compound; system; functional; remark; result
gaseous Mo(C2H4)(CO)⁺; sextet, cation of: carbonyl(ethylene)molybdenum; ωB97M-V//ωB97X-D3(BJ); "the doublet is spin-contaminated, so the true gap may differ much; a ground state's spin is unsure"; doublet–sextet electronic energy gap, E(doublet) − E(sextet) 0.59 eV
gaseous W(CO)(PH3)⁺; sextet, cation of: carbonyl(phosphine)tungsten; r²SCAN-D4//ωB97X-D3(BJ); the doublet is spin-contaminated, so the true gap may differ much; doublet–sextet electronic energy gap, E(doublet) − E(sextet) 0.54 eV
gaseous OsS⁺; sextet, cation of: osmium monosulfide; r²SCAN-D4//ωB97X-D3(BJ); "the doublet is spin-contaminated, so the true gap may differ much; a ground state's spin is unsure"; doublet–sextet electronic energy gap, E(doublet) − E(sextet) 0.48 eV
gaseous MoCp; name: (cyclopentadienyl)molybdenum; r²SCAN-D4//ωB97X-D3(BJ); -; "doublet–sextet electronic energy gap, E(doublet) − E(sextet) 0.47 eV; ΔE_elec (quartet − sextet) 0.31 eV"
gaseous Cr(PF3)3⁻; sextet, anion of: tris(trifluorophosphine)chromium; B2GP-PLYP-D3(BJ)//ωB97X-D3(BJ); a ground state's spin is unsure; "doublet–sextet electronic energy gap, E(doublet) − E(sextet) -0.05 eV; ΔE_elec (quartet − sextet) 0.24 eV"